Computed values

- decomposition of surface-bound MoF6 to surface-bound MoF5 and F on Mo(110) with 5.3 coadsorbed CH3 per nm², cell cross-section 1.12 nm^2: rev-vdW-DF2 (remark: this method missed its lab check on clean surfaces' barriers; the barrier may be too high, as the path starts above the reactants' lowest state; it binds differently on the clean surface; the clean surface's value is doubtful) energy of the transition state less that on the clean surface, both relative to the gas -0.20 eV
- dissociation of adsorbed NH3 into adsorbed NH2 and H on Ru(0001) with 1.3 preadsorbed Cp ligands per nm², cell cross-section 1.59 nm^2: optB88-vdW//rev-vdW-DF2 (remark: the same calculation in rev-vdW-DF2 missed its lab check on clean surfaces' barriers; the clean surface's cell may differ in width) energy of the transition state less that on the clean surface, both relative to the gas 0.10 eV
- reaction Rh(acac)(cod)* → Rh(cyclo[CH2CH2CHCHCH2CHCHCH])(acac)* + H* on Rh(111) precovered with 1.3 acac per nm², 1.57 nm² cell, acac: acetylacetonate, cod: 1,5-cyclooctadiene: RPBE//rev-vdW-DF2 energy of the transition state less that on the clean surface, both relative to the gas 1.03 eV
- reaction Ir(MeCp)(cod)* → Ir(cyclo[CCH2CH2CHCHCH2CH2CH])(MeCp)* + H* on Ir(111) precovered with 1.2 (MeCp) per nm², 1.61 nm² cell, cod: 1,5-cyclooctadiene: r2SCAN+rVV10//rev-vdW-DF2 (remark: the same calculation in rev-vdW-DF2 missed its lab check on clean surfaces' barriers; the barrier may be too high, as the path starts above the reactants' lowest state; it binds differently on the clean surface; the clean surface's value is doubtful) energy of the transition state less that on the clean surface, both relative to the gas 0.65 eV